Computed values

compound, symmetry, case, method, ΔEf [eV]
Zn3CdO4, "P3m1, #156", "neutral O-site vacancy (site 3 of 4), 32-atom host supercell, chemical potentials taken from the elemental phases", MACE-MPA-0 (machine-learned potential), 2.41